DFT results

Y2Ru3CoSi4 (P-4m2) by HSE03 => D(E) averaged from about 0.4 eV below to about 0.4 eV above E<sub>F</sub> 0.364 states/eV per atom